DFT results

crystal; system; functional; remark; thermochemical threshold E_th(0 K) [eV]
Ga(CF₃)₂⁺ + CF₃ + 2e⁻ channel in electron ionization of gas-phase Ga(CF₃)₃; -; B2GP-PLYP-D3(BJ)//ωB97X-D3(BJ); not checked against measurements; 10.87
gas-phase dissociative electron attachment e⁻ + TeMe2 → TeMe + CH3⁻; -; CCSD(T)//ωB97X-D3(BJ); not checked against measurements; 2.14
gas-phase dissociative ionization e⁻ + Se(tBu)Cl → Se(tBu)⁺ + Cl + 2 e⁻; -; B2GP-PLYP-D3(BJ)//ωB97X-D3(BJ); not checked against measurements; 11.03
the gas-phase dissociative ionization e⁻ + Si(OH)(OtBu) → Si(OH) + OtBu⁺ (rearranged) + 2 e⁻; -; ωB97M-V//ωB97X-D3(BJ); not checked against measurements; 10.72
TaFCl⁺ formation from gas-phase TaFCl₂ (e⁻ + TaFCl₂ → TaFCl⁺ + Cl + 2e⁻); -; CCSD(T)//ωB97X-D3(BJ); "not checked against measurements; a ground state's spin is unsure"; 12.81
dissociation of an isolated MoF₃Cl₃ molecule into MoF₂Cl₃ and F⁻ upon capture of a free electron; -; ωB97M-V//ωB97X-D3(BJ); not checked against measurements; -0.57
the gas-phase ion-pair formation e⁻ + ScCl3(NCMe) → ScCl2(NCMe)⁺ + Cl⁻ + e⁻; NCMe: acetonitrile; B2GP-PLYP-D3(BJ)//ωB97X-D3(BJ); not checked against measurements; 7.57
gas-phase ion-pair formation e⁻ + AlH3(NEtMe2) → AlH2(NEtMe2)⁺ + H⁻ + e⁻; -; PBE0-D3(BJ)//ωB97X-D3(BJ); not checked against measurements; 8.07
dissociative ionization of gaseous ZnCl(OH) into Zn(OH) + Cl⁺ + 2 e⁻ by electron impact; -; ωB97M-V//ωB97X-D3(BJ); not checked against measurements; 17.49
the gas-phase dissociative electron attachment e⁻ + SnMe3I → SnMe2I + CH3⁻; -; PBE0-D3(BJ)//ωB97X-D3(BJ); not checked against measurements; 2.87
ReOBr⁺ formation from gas-phase ReO₂Br (e⁻ + ReO₂Br → ReOBr⁺ + O + 2e⁻); -; B2GP-PLYP-D3(BJ)//ωB97X-D3(BJ); not checked against measurements; 15.92
the gas-phase ion-pair formation e⁻ + Al(NEt2) → Al⁻ + NEt2⁺ (rearranged) + e⁻; -; r²SCAN-D4//ωB97X-D3(BJ); not checked against measurements; 8.15